Simulation summary

Crystal; Case; Theory; Length of the breaking Al-O bond in the transition state [Å]; Transition-state imaginary-mode wavenumber with immobile slab atoms, sign dropped [cm-1]; net charge on the adsorbate at the saddle point (Bader partitioning) [e]; ΔZPE‡ (forward) [eV]
reaction AlH2(dmap)* → AlH2* + dmap* on Al/Cu-terminated η2-CuAl(001) (axes b < c < a); dmap: 1-dimethylamino-2-propoxide; rev-vdW-DF2; 2.92; 136; -1.36; -0.10